Computed values

* SnCoBr$_6$ in #148: DFT-HSE06 hole mass (harmonic mean over directions) 0.606 m_e, largest spin moment on one atom 2.652 μB
* BiN$_9$ in #148: r²SCAN+D3(BJ) (remark: doubtful) hole mass (harmonic mean over directions) 2.969 m_e
* Cs2Ag2HfS4 in C222: DFT-PBEsol hole mass (harmonic mean over directions) 0.874 m_e
* Pb$_5$S$_2$SeTe$_2$ in #107, (110) plane strained biaxially by +3%, remaining dimensions unchanged: DFT-PBEsol (remark: doubtful) hole mass (harmonic mean over directions) 0.238 m_e